First-principles data

r2SCAN+rVV10 predicts that a bilayer of GaSe-type GaInS2 (S-In-Ga-S from the bottom) on SnS2 in AbC BccB stacking (stacking listed bottom to top, anions in uppercase, layers strained to a common in-plane lattice constant) (remark: not checked against measurements) has a calculated band gap of 1.5 eV.
PBEsol predicts that NaCl-type Zn0.67Mg0.33O with Zr on 4.17% of cation sites, compensated by 4.17% cation-site vacancies (cell and ions relaxed to zero stress, single Zn28Mg16Zr2O48 SQS cell) (remark: the same calculation in HSE06 missed its lab check) has a calculated band gap (counting any defect levels) of 1.8 eV.
HSE06 on r2SCAN+rVV10 geometries gives La-substituted polar orthorhombic HfO2 with La on 6.25% of cation sites and 1.56% of the O sites vacant to compensate it (εxx = εyy = +1% referred to the polar phase's (111) plane, this phase's own lowest-energy orientation, one SQS realization, Hf30La2O63) (remark: not checked against measurements) a calculated band gap (counting any defect levels) of 5.1 eV.
HSE06 on r2SCAN+rVV10 geometries gives wurtzite ZnO with 16.7% Na and 16.7% B on the cation sublattice (no applied stress, one quasirandom Zn32Na8B8O48 supercell, single-domain homogeneous reversal by way of the h-BN-type structure) a calculated band gap (at the transition state) of 2.6 eV.
HSE06 on r2SCAN+rVV10 geometries predicts that perovskite CaTiO3 with 4 Ca replaced by Nd and 4 Ti by Al in a supercell of 8 formula units (single SQS, zero stress, space group P1) (remark: not checked against measurements; 4f levels left out) has a calculated band gap of 4.1 eV.
HSE06 on r2SCAN+rVV10 geometries predicts that a bilayer of ZrSSe (S-Zr-Se from the bottom) on ZrSSe (Se-Zr-S from the bottom) in AcB CaB stacking (stacking sequence read from the bottom up, capital letters denote anions) (remark: not checked against measurements) has a calculated band gap of 1.4 eV.
LDA gives Sr-substituted polar orthorhombic ZrO2 with Sr on 6.25% of cation sites and 3.12% of the O sites vacant to compensate it (εxx = εyy = -2% referred to the polar phase's (111) plane, this phase's own lowest-energy orientation, one SQS realization, Zr30Sr2O62) (remark: not checked against measurements) a calculated band gap (counting any defect levels) of 3.8 eV.
rev-vdW-DF2 with spin-orbit coupling predicts that a GaS multilayer of 4 layers with stacking sequence AbbA, BccB, CbbC, BccB (stacking sequence read from the bottom up, capital letters denote anions) (remark: not checked against measurements) has a calculated band gap of 1.8 eV.
r2SCAN+rVV10 gives monoclinic (P21/c) ZrO2 with Ge on 3.12% of the cation sites and Sn on 3.12% of the cation sites (stress-free, one quasi-random Zr30GeSnO64 cell) (remark: not checked against measurements) a calculated band gap (counting any defect levels) of 4.0 eV.
r2SCAN+rVV10 gives Ba5Zr4O13 (space group Ccce, No. 68) (remark: this method missed its lab check; its symmetry isn't settled) a calculated band gap of 3.7 eV.
HSE06 predicts that w-ZnO with 12.5% Sc and 6.25% compensating vacancies on the cation sublattice (cell and ions relaxed to zero stress, single Zn39Sc6O48 SQS cell) (remark: this method missed its lab check) has a calculated band gap (counting any defect levels) of 2.9 eV.
r2SCAN predicts that cubic rocksalt (B1) GaN with zinc and tin substituting 25% and 25% of the cations, respectively (cell and ions relaxed to zero stress, single Ga24Zn12Sn12N48 SQS cell) (remark: the same calculation in HSE06 missed its lab check) has a calculated band gap (counting any defect levels) of 1.2 eV.
HSE06 on r2SCAN+rVV10 geometries predicts that Ca-substituted polar orthorhombic HfO2 with Ca on 6.25% of cation sites and 3.12% of the O sites vacant to compensate it ((001) film with εxx = εyy = 0% in the film plane, one Hf30Ca2O62 SQS supercell, homogeneous reversal, former spacer layers carrying the polarization afterwards and former polar layers acting as spacers) has a calculated band gap (at the transition state) of 5.4 eV.
r2SCAN gives Hf0.25Zr0.75O2 in the tetragonal P42/nmc phase with 6.25% silicon substitution on the cation sublattice (cell and ions relaxed to zero stress, single Zr23Hf7Si2O64 SQS cell) (remark: not checked against measurements) a calculated band gap (counting any defect levels) of 4.6 eV.
HSE06 on r2SCAN+rVV10 geometries gives polar orthorhombic (Pca21) Hf0.5Zr0.5O2 with Sr on 3.12% of the cation sites and Ta on 6.25% of the cation sites (stress-free, one quasi-random Zr15Hf14Ta2SrO64 cell, lowest unconstrained path found for polarization reversal in 32 formula units) a calculated band gap (at the transition state) of 5.6 eV.
HSE06 on r2SCAN+rVV10 geometries gives w-ZnO with 8.33% La and 4.17% compensating vacancies on the cation sublattice (σ = 0, Zn42La4O48 SQS (one configuration), lowest path found for P reversal of 48 f.u., no constraint on the path) a calculated band gap (at the transition state) of 2.7 eV.
LDA gives Sc/V co-substituted Pca2₁ Hf0.5Zr0.5O2 (Sc on 9.38% of cation sites, V on 9.38% of cation sites) (cell and ions relaxed to zero stress, single Hf13Zr13Sc3V3O64 SQS cell) (remark: not checked against measurements) a calculated band gap (counting any defect levels) of 1.7 eV.
HSE06 on r2SCAN+rVV10 geometries gives antipolar orthorhombic (Pbca) HfO2 co-doped with 6.25 cat.% Sr and 6.25 cat.% W (cell and ions relaxed to zero stress, single Hf28Sr2W2O64 SQS cell) (remark: not checked against measurements) a calculated band gap (counting any defect levels) of 3.7 eV.
PBEsol predicts that the 8-formula-unit perovskite BaZrO3 cell containing 1 Ga and 1 Nb in place of Zr atoms (energetically most favorable arrangement found, stress-free cell (C2/m)) (remark: not checked against measurements) has a calculated band gap of 2.6 eV.
PBEsol with spin-orbit coupling predicts that an α-In2Se3-type monolayer of Al2SeTe2 (Te-Al-Se-Al-Te from the bottom) (relaxed from a polar start, fourfold metal below and sixfold above) (remark: not checked against measurements) has a calculated band gap of 0.7 eV.
HSE06 on r2SCAN+rVV10 geometries gives polar orthorhombic (Pca21) ZrO2 with Er on 6.25% of the cation sites and compensating vacancies on 1.56% of the O sites ((111) film at +2% biaxial strain, one quasi-random Zr30Er2O63 cell, uniform polarization reversal with the polar and spacer layers swapping roles) (remark: 4f levels left out) a calculated band gap (at the transition state) of 5.1 eV.
HSE06 on r2SCAN+rVV10 geometries gives zinc blende Al0.67Sc0.33N co-doped with 8.33% Ca and 8.33% Hf on the cation sites (cell and ions relaxed to zero stress, single Al24Sc16Hf4Ca4N48 SQS cell) (remark: this method missed its lab check) a calculated band gap (counting any defect levels) of 3.0 eV.
HSE06 on r2SCAN+rVV10 geometries gives cubic rocksalt (B1) GaN with zinc and tungsten substituting 12.5% and 4.17% of the cations, respectively (cell and ions relaxed to zero stress, single Ga40Zn6W2N48 SQS cell) (remark: this method missed its lab check) a calculated band gap (counting any defect levels) of 2.2 eV.
r2SCAN+rVV10 gives Ho-substituted polar orthorhombic HfO2 with Ho on 18.8% of cation sites and 4.69% of the O sites vacant to compensate it (cell and ions relaxed to zero stress, single Hf26Ho6O61 SQS cell) (remark: not checked against measurements; the polar phase is strongly distorted; 4f levels left out) a calculated band gap (counting any defect levels) of 4.4 eV.
HSE06 on r2SCAN+rVV10 geometries predicts that Y:AlN (layered hexagonal, held planar, 16.7 cat.% Y, full dopant columns along [0001]) (unstrained Al40Y8N48 supercell) (remark: this method missed its lab check) has a calculated band gap (counting any defect levels) of 2.7 eV.
r2SCAN+rVV10 predicts that beryllium- and antimony-doped TiO2 anatase (1 Be and 2 Sb in place of titanium in 16 formula units) (stress-free P1 structure, lowest-energy arrangement identified) (remark: not checked against measurements) has a calculated band gap of 2.8 eV.
HSE06 on r2SCAN+rVV10 geometries gives polar orthorhombic (Pca21) ZrO2 (clamped to the polar phase's (011) plane at -3% biaxial strain, in its own lowest orientation) (remark: not checked against measurements) a calculated band gap of 5.6 eV.
rev-vdW-DF2 with spin-orbit coupling gives the PtS2 monolayer supported on a polar α-In2Se3-like Al2Te3 monolayer (cells: 2×2 on √3×√3, twist: 30°, polar layer: strained to match, dipole toward PtS2, fourfold side at the interface) (remark: not checked against measurements; rough, as the gap is nearly or fully closed) a calculated band gap of 0.0 eV.
HSE06 on r2SCAN+rVV10 geometries gives zinc blende GaN with Zn on 8.33% of the cation sites and Sn on 8.33% of the cation sites (stress-free, one quasi-random Ga40Zn4Sn4N48 cell) (remark: this method missed its lab check) a calculated band gap (counting any defect levels) of 2.1 eV.
HSE06 on r2SCAN+rVV10 geometries gives AlN constrained to the flat-layered hexagonal structure and containing 6.25% Ca on a cation basis plus compensating V_N on 2.08% of the N sublattice (cell and ions relaxed to zero stress, single Al45Ca3N47 SQS cell) (remark: this method missed its lab check) a calculated band gap (counting any defect levels) of 2.3 eV.
rev-vdW-DF2 predicts that a bilayer of SnSSe (S-Sn-Se from the bottom) on SnSSe (Se-Sn-S from the bottom) in AcB AcB stacking (stacking sequence read from the bottom up, capital letters denote anions) (remark: not checked against measurements) has a calculated band gap of 0.8 eV.
HSE06 predicts that tetragonal (P42/nmc) HfO2 co-doped with Al on 3.12% and Sc on 3.12% of the cation sites, with compensating vacancies on 1.56% of the O sites (cell and ions relaxed to zero stress, single Hf30AlScO63 SQS cell) (remark: not checked against measurements; the tetragonal cell is distorted, and is tetragonal only on average) has a calculated band gap (counting any defect levels) of 6.0 eV.